First-principles data

Task: estimate the HSE06 on r2SCAN+rVV10 geometries result for monoclinic (P21/c) ZrO2 (clamped to the polar phase's (011) plane at +2% biaxial strain, in its own lowest orientation) (remark: not checked against measurements).
Answer: relative energy with respect to the ferroelectric Pca2_1 film 28.0 meV per formula unit

Task: estimate the DFT-LDA result for polar orthorhombic (Pca21) ZrO2 with N on 3.12% of the anion sites and compensating vacancies on 1.56% of the O sites (clamped to the polar phase's (001) plane at +2% biaxial strain, in its own lowest orientation, Zr32O61N2 cell) (remark: not checked against measurements).
Answer: relative energy with respect to the ferroelectric Pca2_1 film -13.8 meV per formula unit

Task: estimate the r2SCAN+rVV10 result for barium-doped Hf0.5Zr0.5O2 in the polar Pca2_1 phase, Ba on 3.12% of cation sites with compensating V_O on 1.56% of O sites (clamped to the polar phase's (001) plane at +3% biaxial strain, in its own lowest orientation, one quasi-random Zr16Hf15BaO63 cell) (remark: not checked against measurements).
Answer: relative energy with respect to the ferroelectric Pca2_1 film -27.0 meV per formula unit

Task: estimate the r2SCAN meta-GGA result for orthorhombic Pca2₁ Hf0.5Zr0.5O2 (clamped to the polar phase's (011) plane at +2% biaxial strain, in its own lowest orientation, one quasi-random Hf16Zr16O64 cell) (remark: not checked against measurements).
Answer: relative energy with respect to the ferroelectric Pca2_1 film 0.0 meV per formula unit